Computed values

tetragonal SrAgIn₂Ge (space group I4mm); PET-MAD-S 1.6 (machine-learned potential); Voigt–Reuss–Hill shear modulus 23.92 GPa; Young's modulus E in the Hill approximation 62.45 GPa; c11 78.59 GPa; c12 37.13 GPa; c13 38.99 GPa; c33 95.83 GPa
tetragonal LaAgMo₂O₈ (space group I4̄), at 5 GPa; r2SCAN meta-GGA (remark: without LO-TO splitting); top zone-centre optical mode 900 cm⁻¹
orthorhombic Li₄AgNI₂ (space group Immm); r2SCAN meta-GGA; V/N 21.3 A^3/atom
rhombohedral LaCu (space group R3̄m); rSCAN; density of states within about 0.2 eV of the Fermi energy 1.191 states/eV per atom
Bi4SeTe5 (space group C2/m); r2SCAN+D3(BJ); average distance between Bi and its 6 nearest neighbours 3.113 Å
tetrataenite (NiFe), +2.4% shear strain between [001] and [100]; r2SCAN meta-GGA; lowest Γ-point phonon frequency excluding acoustic modes (imaginary reported as negative) 210.8 cm⁻¹
cubic LaPdP (space group F4̄3m); PET-OMat-S (machine-learned potential); V/N 23.1 A^3/atom
orthorhombic Ca₃MgSe₄ (space group Imm2); DFT (PBEsol); static ε_r 9.3
CsAgC2 (space group P4/mmm); optB88-vdW; E_form 0.24 eV/atom
monoclinic ZrNbSe₄ (space group P2/m); r2SCAN meta-GGA; theoretical band gap 0.00 eV
GaAlBi2 (space group R3m); r2SCAN meta-GGA; crystal density 6.649 g/cc; average nearest-neighbor distance 2.751 Å; a-axis length 4.497 Å; c lattice constant 22.02 Å; mean bond length between the Bi site and its 4 nearest neighbours 2.753 Å
tetragonal Ta₃Nb₂Zn (space group P4/mmm); PBEsol+DMFT; largest paramagnetic-state d-shell local moment at long times 0.102 Bohr magnetons; largest equal-time local magnetic moment of any d shell 1.721 Bohr magnetons; QP mass enhancement 1.043